Simulation summary

r2SCAN+rVV10 run on α-cristobalite SiO2(101) with 4.9 single silanols per nm², reaction O-AlMe(OiPr)* + N2H4 → O-Al(OiPr)(NHNH2)* + CH4 (co-reactant's ligand exchange; following O-H* + AlMe2(OiPr) → O-AlMe(OiPr)* + CH4; the grafted Al is bonded to one O and one OH of the surface), 1.63 nm² cell (remark: not checked against measurements; includes a rearrangement of the surface) finished: ΔE_ads of the pre-reaction complex (negative when bound) = -1.01 eV
RPBE//r2SCAN+rVV10 run on germanium (100)-(2×1) with a single chlorine on each dimer atom, etch step (*Ge)2(*GeCl)GeCl + Cl2(g) → (*Ge)(*GeCl)GeCl2 + *GeCl (Cl2 breaking the Ge-Ge back bond), A = 1.28 nm² per surface cell (remark: not checked against measurements) finished: ΔE_ads before reaction (negative if bound) = 0.12 eV, energy of the product relative to the separated reactants = -0.23 eV
r2SCAN+rVV10 run on H/Si(110) at a coverage of one H on every top-layer Si atom, etch step (*Si)(*SiH)2Si• + BCl3(g) → (*Si)(*SiH)2SiCl + BCl2(g) (the dangling bond taking Cl from BCl3), 1.25 nm² slab model (remark: not checked against measurements) finished: ΔE_ads prior to reaction (< 0 when bound) = -0.29 eV, reaction energy from separated reactants to separated products = 0.80 eV, energy change on forming the adsorbed products from the separated reactants = 0.55 eV, energy required to desorb the volatile reaction product = 0.25 eV